DFT results

- perovskite SrTiO₃:Mg,Nb (1 Mg_Ti + 2 Nb_Ti per 4 f.u.), space group P1, fully optimized lattice, most stable atomic arrangement found: r2SCAN+rVV10 (remark: not checked against measurements) effective coordination number (ECoN) of Nb 5.8, largest Nb displacement magnitude u_max from ideal positions 0.10 Å, average length of the bonds to titanium 1.952 Å, minimum bond length around Ti 1.892 Å, effective coordination number (ECoN) of Ti 5.8, largest Ti displacement magnitude u_max from ideal positions 0.11 Å